According to GGA-PBEsol, CN4Zr2 in P-3m1, trigonal has a me* of 0.79 m_e. At the HSE06+D3(BJ) level, BiSb3Se6 in Pm shows a formation energy from the elements of -0.30 eV per atom.